Calculations on Te substituting for Ag at the (111) coherent twin boundary in silver (Fm3̄m, no. 225) with r2SCAN (VASP) yield a net atomic charge of Te from Bader analysis, site nearest the fault plane of -0.2 e, a d_min(Te–Ag) at the site closest to the fault plane of 2.976 Å, an off-center displacement of Te at the site closest to the fault plane of 0.00 Å, a QTAIM charge of Te at a site remote from the fault of -0.2 e, a shortest Te–Ag bond length far from the fault of 2.974 Å and an off-center displacement of Te far from the fault of 0.00 Å.
Calculations on tin substituting for cadmium in zincblende cadmium telluride (F4̄3m, no. 216) (charge +2, atom: Te with 1 Sn at 2.81 Å and 3 Cd at 2.96 Å, 2.8 Å from the defect) with r2SCAN yield a ground-state partial charge on tellurium from Bader analysis of -0.52 e and a Δq_Bader(Te) relative to the pristine bulk of 0.08 e.